Calculated properties

Task: estimate the DFT (r2SCAN) result for the Rh interstitial in monoclinic HfO2 (total magnetic moment 0 μB for q = +3 and 1 μB for q = +2) (remark: a lower electronic state was found; such energies were too low in their lab check).
Answer: vertical emission energy for radiative electron capture at charge state +3 1.92 eV